Simulation summary

Task: estimate the HSE06 result for N replacing O, plus added H, near the interface of an amorphous Al$_2$O$_3$ layer on amorphous InGa$_3$Zn$_2$O$_8$ (depth in a-InGa$_3$Zn$_2$O$_8$ = 0.2 Å, relative to interface 1) (remark: one site in one model; the passivant doesn't stay bonded at the defect; its depth differs with its charge).
Answer: net spin polarization N↑ − N↓ in charge state +1 1 Bohr magnetons and largest Hirshfeld atomic magnetic moment, on N, in charge state +1 0.77 Bohr magnetons

Task: estimate the binary-encounter-Bethe (BEB) theory on G0W0 levels//ωB97X-D3(BJ) result for gaseous MoO2Cl2(thf) (name: dichlorodioxo(tetrahydrofuran)molybdenum) (remark: not checked against measurements).
Answer: total electron ionization cross section at 12 eV 0.225 Å², total electron ionization cross section at 15 eV 2.64 Å², total electron ionization cross section at 20 eV 8.30 Å², total electron ionization cross section at 30 eV 16.7 Å², total electron ionization cross section at 50 eV 24.0 Å² and total electron ionization cross section at 70 eV 26.0 Å²

Q: What does r2SCAN give for an N dangling bond (backed by two Ga and one Al) with added H near the interface of Si3N4 on the polar faces of Al0.25Ga0.75N (1.0 Å into the Al0.25Ga0.75N from interface 2, the N face, (000-1), of Al0.25Ga0.75N against Si3N4) (remark: one site in one model; shallow levels aren't counted; a lower structure may be missing; a form with H as a separate proton is probably lower)?
A: The stable charge from the valence band maximum to the conduction band minimum of Al$_{0.25}$Ga$_{0.75}$N is 0.00 e.

Q: What does ωB97X-D3(BJ) give for the homogeneous gas reaction in which RuHCl$_3$ and SiH$_4$ swap ligands to yield RuH$_2$Cl$_2$ and SiH$_3$Cl (remark: a ground state's spin is unsure)?
A: The reacting Ru-Cl bond length in reactant 1 is 2.16 Å, the Mayer bond order (MBO) of the reactive Ru–Cl bond in the first reactant is 1.07 and the atomic charge of Ru in the first reactant from Hirshfeld population analysis is 0.44 e.

Q: What does HSE06 give for the Mn interstitial in γ-InSe (remark: a lower state may be missing; a further charge may be stable; this method missed its lab check)?
A: The highest stable defect charge state is 2 e and the minimum stable charge state is 0.00 e.

Task: estimate the r2SCAN+rVV10 on rescaled rev-vdW-DF2 geometries result for C absorbed interstitially just under the (0001) surface of Ti (1.9 C atoms/nm², lowest-energy site 2.15–4.3 Å below the surface) (remark: the same calculation in rev-vdW-DF2 missed its lab check on pure metals; magnetic, but relaxed without spin).
Answer: energy change on absorbing C from CH$_4$(g) and releasing 2 H$_2$(g) (negative if energetically favourable) -0.83 eV and ΔE relative to on-surface C -1.16 eV

Task: estimate the r2SCAN on r2SCAN+rVV10 geometries result for a free-standing ($\bar{1}$11) slab of monoclinic (P21/c) ZrO$_2$ with 6 cation layers (H$_2$O-covered faces (2 per face), doped with 2 Y on Zr sites and 1 O vacancy per 44 Å² cell, dopants one cation layer below the surface) (remark: not checked against measurements; sensitive to the arrangement of H).
Answer: Δ(E$_{vac}$,near − E$_{vac}$,far) on doping (faces near to and far from the dopants) -0.39 eV

Q: What does r2SCAN give for an O atom (bonded to 2 In and 1 Ga; 2.91 Å from the defect) at an O vacancy holding two H (charge +2; as one H on metal and a hydroxyl; the missing O was bonded to 2 In and 2 Ga; nearest metals Ga at 1.8 Å, Ga at 1.9 Å, In at 2.7 Å, In at 3.2 Å and Ga at 3.5 Å) in amorphous ternary oxide containing indium and gallium in a mole ratio of 2 to 1 (remark: such values missed their lab check; a learned potential made the glass; includes a lasting rearrangement of the glass)?
A: The ¹⁷O quadrupole coupling C_Q (eQV_zz/h) is 5.67 MHz and the asymmetry parameter η of the electric field gradient tensor is 0.58.

Q: What does PBEsol on HSE06 geometries give for a defect pair of Mg incorporated on the Ga sublattice and the H interstitial in GaAs (charge -1, spin 1/2, about Cs symmetry, nucleus: Ga with 4 As at 2.41 to 2.47 Å, 4.86 Å from the atom with the most spin) (remark: this charge is never the stable one; not fully relaxed)?
A: The site spin magnetisation (Voronoi-cell integration) is 0.026 electrons.

Task: estimate the dielectric-dependent range-separated hybrid r2SCAN result for a complex of two neighboring Cl_Se defects, one in each Se plane, in free-standing single-layer 2H-WSe$_2$.
Answer: favoured charge state q for E$_F$ in the middle of the gap 0.00 e, most positive thermodynamically stable charge 2 e and lowest stable charge state -1 e

Task: estimate the r2SCAN result for an O atom (bonded to 1 In, 1 Ga and 2 Zn; 3.71 Å from the defect) at interstitial H (charge -1; as H on metal; nearest metals Zn at 1.7 Å, Zn at 1.9 Å, In at 2.3 Å, Ga at 2.4 Å and Zn at 3.1 Å) in non-crystalline In–Ga–Zn oxide with [In]:[Ga]:[Zn] = 5:1:3 (remark: not checked against measurements; a learned potential made the glass; usually not the lowest form at this charge; without the cell's charged background, about 0.2 eV higher per unit of positive charge; with the core hole its sign may differ).
Answer: O 1s XPS binding energy shift (initial-state approximation) referenced to the mean of all O sites in the defect-free film 0.43 eV and initial-state O 1s core-level binding energy shift relative to the same atom in the defect-free structure 0.11 eV

Task: estimate the HSE06 on r2SCAN geometries result for a Zn atom (bonded to 4 O at 1.85 to 2.03 Å) in amorphous ternary oxide containing gallium and zinc in a mole ratio of 1 to 1 (no defects, quench #3) (remark: such values missed their lab check; a learned potential made the glass).
Answer: ⁶⁷Zn quadrupolar coupling constant C_Q -26.2 MHz